First-principles data

## tetragonal TiPtAuAg (I-4m2, tetragonal)
r2SCAN results
theoretical band gap: 0.00 eV